Calculated properties

Formula	Symmetry	Theory	Density of states N(E) averaged over approximately EF ± 0.4 eV [states/eV per atom]
InGaTe₂ (indium gallium telluride)	R3̄m	GGA-PBEsol	0.419